bixbyite In2O3 (Ia-3), N on O's site next to Ti on In's site, charge 0, C1 symmetry; RPBE at r²SCAN's lattice (remark: the structure may be metastable in r2SCAN); length of the defect's N-Ti bond 1.855 angstrom